Computed values

Formula & Space group & Case & lab value & Functional & Remark & Result \\
\hline
silver(I) selenide & Pnma & (010) slab, 7.2 Å film & bulk Ag2Se (β, orthorhombic, P212121): band gap 0.15 eV (bulk) & HSE06 & - & calculated direct gap E$_{g}$,dir 1.210 eV \\
Ga$_{2}$AlP$_{3}$ (gallium aluminum phosphide) & Cc & (010) slab, 11.6 Å film & - & HSE06 & - & mean nearest-neighbour distance 2.344 Å; z$_{max}$ − z$_{min}$ of the slab's atomic positions 10.07 Å; minimum atomic pair distance r$_{min}$ 2.320 Å \\
Ga$_{3}$In$_{5}$Te$_{4}$Se$_{4}$ & Cm & - & - & r2SCAN+D3(BJ)-ATM & - & electron effective mass 0.24 mₑ \\
TiTa2Mo & Immm & - & - & r²SCAN & - & unit-cell parameter a 3.247 Å; b-axis lattice constant 4.619 Å; lattice parameter c 9.125 Å \\
La$_{5}$Ge$_{2}$Sb & Fmmm & indium replacing germanium (site 2 of 2), 1 in 8 & - & r²SCAN & - & unit-cell parameter a 11.90 Å; b-axis lattice constant 11.91 Å; lattice parameter c 13.93 Å; ⟨d⟩ from the doped site to its 9 NNs 3.300 Å; change in cell volume per atom -0.200 % \\
Ti$_{2}$BN & Cmcm & (001) slab, 6.0 Å film & - & r²SCAN & - & N(E) within ~0.2 eV of E$_{F}$ 0.422 states/eV per atom \\
CdMgSSe & P4/mmm & - & - & PBEsol & without LO-TO splitting & highest phonon wavenumber at q = 0 (without LO–TO splitting) 228 cm⁻¹ \\
Fe$_{6}$BSiGe & P-6 & - & - & HSE06 & - & net spin moment 1.60 μ_B/atom \\
intermetallic Pd$_{8}$Ni$_{3}$Pt & P1 & - & - & PBEsol & - & average distance d$_{avg}$ from Pt to the 11 nearest atoms 2.648 Å \\
ZrSe$_{2}$Br$_{2}$ & P-1 & freestanding sheet, 1 layer & - & HSEsol & - & calculated direct gap E$_{g}$,dir 2.305 eV \\
TiCo2Al5 & I4/mmm & neutral Al vacancy (13-fold site), 32-atom cell, from the pure elements & - & PET-OMat-S (machine-learned potential) & - & E$_{f}$ 2.65 eV \\
Hf$_{3}$Si$_{2}$ (hafnium silicide) & P4/mbm & iron replacing hafnium (6-fold site), 1 in 18 & - & r²SCAN & - & N(E) within ~0.4 eV of E$_{F}$ 0.569 states/eV per atom; DOS spin polarization near E$_{F}$ -0.20 %; net spin magnetic moment per cell 2.007 Bohr magnetons; highest spin magnetic moment among all atomic sites 2.916 Bohr magnetons \\